Computed values

Ni2PBr [P3m1] / GGA-PBEsol / enthalpy of formation: -0.06 eV per atom
ScRuPd [Imma] / rSCAN (remark: doubtful: it includes the strain energy of another functional's geometry) / enthalpy of formation: -0.49 eV per atom
Cu2ZnSnO4 [P4mm] / r²SCAN (remark: doubtful: it includes the strain energy of another functional's geometry) / enthalpy of formation: -0.94 eV per atom
ordered Ga0.5In0.5N [Cm] / MACE-MPA-0+D3(BJ) (machine-learned potential) / enthalpy of formation: -0.30 eV per atom
TiWSi4 [F222] / SCAN (remark: doubtful: it includes the strain energy of another functional's geometry) / enthalpy of formation: -0.36 eV per atom
Ni7Al2Ge2 [P-6m2] / LDA (remark: doubtful: it includes the strain energy of another functional's geometry) / enthalpy of formation: -0.41 eV per atom
Mg2YPO6 [Cc] / r²SCAN+rVV10 (remark: doubtful: it includes the strain energy of another functional's geometry) / enthalpy of formation: -2.87 eV per atom
Au3Sn3Si [Cm] / r²SCAN / enthalpy of formation: -0.03 eV per atom
TaIrSi2 [Pmc21] / TPSS / enthalpy of formation: -0.33 eV per atom
rutile HfO2 [P42/mnm] / GGA-PBE (remark: doubtful: it includes the strain energy of another functional's geometry) / enthalpy of formation: -3.46 eV per atom [observed: HfO2 (phase not stated): formation enthalpy = -1113.7 kJ/mol]
Ga2AlSbAs2 [Cm] / MS2 (remark: doubtful: it includes the strain energy of another functional's geometry) / enthalpy of formation: -0.33 eV per atom
BiSb3Se2Te4 [Pm] / PBE+D3(BJ) / enthalpy of formation: -0.19 eV per atom
La2TiFeO6 [P4/mmm] / LDA / enthalpy of formation: -3.27 eV per atom
AlSc2InN4 [I4/mmm] / MACE-MPA-0 (machine-learned potential) / enthalpy of formation: -1.12 eV per atom
CuPO2 [P4mm] / GGA-PBEsol (remark: doubtful) / enthalpy of formation: -0.54 eV per atom
HfTi2GeO8 [Pm] / GGA-PBE (remark: doubtful: it includes the strain energy of another functional's geometry) / enthalpy of formation: -2.69 eV per atom
TiCoPtRu [Pmmm] / MACE-MPA-0 (machine-learned potential) / enthalpy of formation: -0.49 eV per atom
NiAuCo2In2 [P3m1] / GGA-PBEsol / enthalpy of formation: 0.05 eV per atom
GeSc4Te7 [P-3m1] / rev-vdW-DF2 / enthalpy of formation: -1.01 eV per atom
SnCdTe2 [R-3m] / GGA-PBE / enthalpy of formation: -0.29 eV per atom
InSc5N5Sb [P3m1] / rVV10 / enthalpy of formation: -1.28 eV per atom
ordered Si0.5Sn0.5 [F-43m] / vdW-DF-cx / enthalpy of formation: 0.16 eV per atom
Mg2ZnCl6 [C2/m] / PBE+D3(BJ) / enthalpy of formation: -1.72 eV per atom
Ti2WCoSi4 [Pm] / GGA-PBEsol / enthalpy of formation: -0.47 eV per atom
VNbSe4 [Pmma] / GGA-PBE / enthalpy of formation: -0.42 eV per atom
2H-gallium phosphide / LDA (remark: doubtful: it includes the strain energy of another functional's geometry) / enthalpy of formation: -0.40 eV per atom [observed: GaP (F-43m): formation enthalpy = -101 kJ/mol]
Ge4S7Se [R3m] / r²SCAN (remark: doubtful: it includes the strain energy of another functional's geometry) / enthalpy of formation: -0.23 eV per atom
CuGeO2 [Cmc21] / GGA-PBE / enthalpy of formation: -0.78 eV per atom
ordered Mg0.75Cd0.25Ge0.5Si0.5N2 [P1] / PET-OMat-S (machine-learned potential) / enthalpy of formation: -0.76 eV per atom
silicon carbide [Cm] / optB86b-vdW / enthalpy of formation: -0.01 eV per atom [observed: SiC (phase not stated): formation enthalpy = -15 kcal/mol, or -0.325 eV/atom (298 K)]
WAl3N2 [Imm2] / PET-MAD-S 1.6 (machine-learned potential) (remark: doubtful: it relaxed to a cell whose proportions differ from the given one's by over 8%) / enthalpy of formation: -0.31 eV per atom
Zr3W3Bi2 [R32] / r²SCAN (remark: doubtful: it includes the strain energy of another functional's geometry) / enthalpy of formation: 0.28 eV per atom